Crystal	Space group	System	Functional	Calculated band gap [eV]
SnSi4C5	P3m1	ε_biax = +1.5% in the (0001) plane	GW (G0W0 from PBE)	1.70
WCrS2Se2	P3m1	ε_biax = -1% in the (0001) plane	PBE+D3(BJ)	0.20
SnSi7	Pm	lattice fixed to that of GeSi7	GFN1-xTB (tight binding)	0.00
Hf2NbCr2N5	R3m	ε_biax = -3% in the (0001) plane	r2SCAN+rVV10	0.00